First-principles data

| crystal | method | result |
|---|---|---|
| W on BP(001) | r²SCAN | interface energy 1.46 J/m² |
| NaRhO2(0001)/AlN(0001)A stack | r²SCAN+rVV10 | work of separation 1.80 J/m²; shortest distance across 2.02 Å; interface dipole -2.53 eV |